DFT results

Nb₂SSe₃, two-dimensional crystal
functional: HSE03
remark: doubtful: this k-mesh is coarse for a metal
work function: 5.70 eV

orthorhombic SiSn [Pmma]
functional: PBEsol
formation energy: 0.15 eV/atom

rhombohedral ZnMgO₂ [R-3m], neutral F interstitial defect (Fᵢ), supercell of 28 atoms
functional: AM05
remark: doubtful
calculated widest gap near the Fermi level: 1.046 eV
experiment: Mg0.5Zn0.5O (alloy): band gap 4.5 eV (film, metastable solid solution)

monoclinic SnGeSSe [P2₁/m]
functional: HSE06@PBE
calculated band gap: 1.15 eV

(100)-oriented monoclinic VMnSi₂ surface [P2₁], t_film = 4.6 Å
functional: LDA
magnetic moment: 0.00 μB/atom

(001)-oriented tetragonal scandium niobate surface [I4₁/a], t_film = 8.0 Å
functional: PBEsol
ionization potential: 7.63 eV

(11-20)-oriented rhombohedral Ga₂Li₃ surface [R-3m], t_film = 8.7 Å
functional: PBEsol
density of states within about 0.2 eV of the Fermi level: 0.330 states/eV per atom

(110)-oriented cubic lithium zinc nitride surface [F-43m], t_film = 8.7 Å
functional: RPBE+D3
ionization potential: 3.73 eV

trigonal AlCo₂Si₂ [P-3m1], Ga substituting for Al (Ga_Al), substituted fraction x = 1/6
functional: PBE
density of states within about 0.4 eV of the Fermi level: 0.333 states/eV per atom

rhombohedral BiInPCl [R3m]
functional: SevenNet-l3i5+D3(BJ) (machine-learned potential)
lowest optical phonon at the zone centre (negative if imaginary): 55.75 cm⁻¹

NiSi [Pmmn], (110) surface, 8.9 Å film
functional: rSCAN
work function: 4.91 eV
experiment: NiSi (Pnma): work function 4.82 eV

hexagonal titania [P6₄22]
functional: PBEsol
lattice constant a: 5.713 Å
lattice constant c: 6.275 Å